- cubic double perovskite ScPb2TaO6, at 3 GPa: r2SCAN meta-GGA conduction-band effective mass 0.29 m_e